First-principles data

SmAsS (Pnma, no. 62)
functional: the free ion's multiplets
effective paramagnetic moment μ_eff of the isolated f-electron ion at 300 K: 1.6 μB

CsEuMgF6 (Imma)
functional: the free ion's multiplets
effective paramagnetic moment μ_eff of the isolated f-electron ion at 300 K: 3.1 μB